Simulation summary

## amorphous Al2O3 on an amorphous SiO2 substrate, Al atom (bonded to 4 O at 1.75 to 1.91 Å; 3.1 Å from the defect's centre; 1.8 Å into the amorphous Al2O3 from the interface) at an O vacancy with added 2 H (charge +4; 2.0 Å into the amorphous Al2O3 from the interface) in a stack
HSE06 ΔSCF results
remark: atoms' shifts narrowly missed their lab check; one small model of the interface; includes a wider rearrangement of the stack; an unsure alignment; atoms move off their sites; the passivant doesn't stay bonded at the defect; the frozen core made Al's shifts 12% off in test molecules
Al 2p core-level shift with respect to the mean binding energy in the interior of a-Al2O3 without the defect: 2.94 eV